With r2SCAN, we obtain for PbCuTe2O7 in Pbcm a nearest-neighbour Te–O distance of 1.86 Å, a nearest-neighbour Cu–O distance of 1.93 Å and a nearest-neighbour Pb–O distance of 2.56 Å.